Calculated properties

compound  symmetry  system  theory  remark  result  experimental value
TiMn₂Ga₅  I4/mmm  -  r2SCAN  -  average DOS within approximately ±0.2 eV of the Fermi level 0.327 states/eV per atom; DOS spin polarization near E_F -22.72 %; G_Hill 72.79 GPa; isotropic Young's modulus in the Voigt–Reuss–Hill (VRH) scheme 174.7 GPa; stiffness matrix element C11 194.4 GPa; stiffness matrix element C12 45.12 GPa  -
Zr2TiN2  C2/m  -  r2SCAN  -  average DOS within approximately ±0.2 eV of the Fermi level 0.390 states/eV per atom  -
BaCaLa  P4/nmm  (100) surface plane, 9.8 Å film  BEEF-vdW  -  average DOS within approximately ±0.2 eV of the Fermi level 1.806 states/eV per atom  -
Cu₅Zn₂Al  I4/mmm  -  LDA  -  average DOS within approximately ±0.2 eV of the Fermi level 0.270 states/eV per atom  -
Sc3PtGa2Al3  P-62m  -  HSE06  -  average DOS within approximately ±0.2 eV of the Fermi level 0.194 states/eV per atom  -
Mg₃Y₃Zn₂Al  -  film, in (101̄0) orientation,, about 13 Å thick (on the ordered crystal's own axes)  PBEsol  -  average DOS within approximately ±0.2 eV of the Fermi level 0.888 states/eV per atom  -
ordered Ag₃In₀.₅Al₀.₅  R3̄  (112̄0) surface plane, 11.5 Å film  r2SCAN  -  average DOS within approximately ±0.2 eV of the Fermi level 0.262 states/eV per atom  -
PtAl₄Ge  P4/mmm  (101) surface plane, 3.4 Å film  LDA  -  average DOS within approximately ±0.2 eV of the Fermi level 0.289 states/eV per atom  -
Ti₂TaRu₃  Cmmm  (010) surface plane, 19.5 Å film  optB88-vdW  -  average DOS within approximately ±0.2 eV of the Fermi level 0.595 states/eV per atom  -
RuCo₃Ni₃  R3m  (112̄0) surface plane, 6.3 Å film  r2SCAN  -  average DOS within approximately ±0.2 eV of the Fermi level 1.048 states/eV per atom; DOS spin polarization near E_F -58.14 %; largest on-site spin moment 2.113 Bohr magnetons  -
BaIrIn₂  Cmcm  (001) surface plane, 16.1 Å film  r2SCAN+SOC  -  average DOS within approximately ±0.2 eV of the Fermi level 0.499 states/eV per atom  -
MnCoZn₂  I4/mmm  (100) surface plane, 5.5 Å film  LDA  -  average DOS within approximately ±0.2 eV of the Fermi level 0.693 states/eV per atom; DOS spin polarization near E_F -40.28 %; largest on-site spin moment 3.680 Bohr magnetons  -
Mg3Au2Ag2  R-3m  (0001) surface, 6.7 Å film  PBEsol  -  average DOS within approximately ±0.2 eV of the Fermi level 0.343 states/eV per atom  -
Rh  R3̄m  (0001) surface plane, 4.4 Å film  rev-vdW-DF2  -  average DOS within approximately ±0.2 eV of the Fermi level 1.792 states/eV per atom  -
V₅Ga₃  I4̄m2  -  r2SCAN  -  average DOS within approximately ±0.2 eV of the Fermi level 0.574 states/eV per atom  -
PdNi4  C2/m  (100) surface, 10.8 Å film  PBEsol  -  average DOS within approximately ±0.2 eV of the Fermi level 1.674 states/eV per atom; DOS spin polarization near E_F -77.45 %; largest on-site spin moment 0.761 Bohr magnetons  -
Sn₃AsTe₂  C2/m  (001) surface plane, 13.1 Å film  HSE06  -  average DOS within approximately ±0.2 eV of the Fermi level 0.330 states/eV per atom  -
Ca₅Ga  P4/mmm  -  optB88-vdW  -  average DOS within approximately ±0.2 eV of the Fermi level 0.945 states/eV per atom  -
wurtzite MnTe  -  -  optB86b-vdW  not the ground state  average DOS within approximately ±0.2 eV of the Fermi level 0.720 states/eV per atom; mean magnitude of the group velocity on the Fermi surface 1.301 10⁵ m/s; DOS spin polarization near E_F -72.22 %; largest on-site spin moment 4.266 Bohr magnetons  MnTe (NiAs type, P63/mmc): ordered moment = 5 μB (for Mn)
PtPd₂Te₆  -  film, in (112̄0) orientation,, about 10 Å thick ({10-10} on the underlying hexagonal axes), with Se for the outermost Te  r2SCAN  -  average DOS within approximately ±0.2 eV of the Fermi level 0.251 states/eV per atom  -
W₅Mo₄  -  film, in (100) orientation,, about 9 Å thick, with Ru for the outermost W  HSEsol+SOC  -  average DOS within approximately ±0.2 eV of the Fermi level 0.556 states/eV per atom  -
RuZn₃  I4/mmm  -  LDA  -  average DOS within approximately ±0.2 eV of the Fermi level 0.474 states/eV per atom  -
Cu₂HgGeS₂Te₂  Fmm2  -  r2SCAN  -  average DOS within approximately ±0.2 eV of the Fermi level 0.071 states/eV per atom; G_Hill 20.86 GPa; isotropic Young's modulus in the Voigt–Reuss–Hill (VRH) scheme 55.92 GPa; polycrystalline Poisson's ratio ν (Hill average) 0.340; longitudinal wave velocity of the polycrystalline aggregate 3.733 km s⁻¹; S-wave velocity of the polycrystalline material 1.837 km s⁻¹  -
WRh  P4/mmm  (110) surface plane, 7.7 Å film  MS-PBEl  -  average DOS within approximately ±0.2 eV of the Fermi level 0.987 states/eV per atom  -
NiAs-type ScTe  P63/mmc  (11-20) surface, 14.1 Å film  r2SCAN+SOC  -  average DOS within approximately ±0.2 eV of the Fermi level 0.741 states/eV per atom  -
Pu₂Ni₂Sn  P4/mbm  -  LDA  not the ground state  average DOS within approximately ±0.2 eV of the Fermi level 3.186 states/eV per atom; DOS spin polarization near E_F 83.33 %; largest on-site spin moment 4.561 Bohr magnetons  -
TiRhAs  -  (110) film, about 8 Å thick (on the ordered crystal's own axes), with Bi for the outermost As  LDA  -  average DOS within approximately ±0.2 eV of the Fermi level 0.514 states/eV per atom  -
Nb8In  I4/mmm  -  r2SCAN  -  average DOS within approximately ±0.2 eV of the Fermi level 0.989 states/eV per atom  -
Mg₂YAu  Cmcm  -  PBEsol  -  average DOS within approximately ±0.2 eV of the Fermi level 0.615 states/eV per atom; G_Hill 23.66 GPa; isotropic Young's modulus in the Voigt–Reuss–Hill (VRH) scheme 63.30 GPa; polycrystalline Poisson's ratio ν (Hill average) 0.337; longitudinal wave velocity of the polycrystalline aggregate 3.933 km s⁻¹; S-wave velocity of the polycrystalline material 1.948 km s⁻¹  -
Ni₂CuAl₂  R3m  (112̄0) surface plane, 6.7 Å film  PBEsol  -  average DOS within approximately ±0.2 eV of the Fermi level 0.658 states/eV per atom  -
Zr4PtZn  C2/m  (100) surface, 16.3 Å film  r2SCAN  -  average DOS within approximately ±0.2 eV of the Fermi level 1.006 states/eV per atom  -
Cr₂Rh₃Pt₄  C2/m  (100) surface plane, 8.1 Å film  r2SCAN  not the ground state; doubtful  average DOS within approximately ±0.2 eV of the Fermi level 1.038 states/eV per atom; DOS spin polarization near E_F 47.22 %; largest on-site spin moment 3.447 Bohr magnetons  -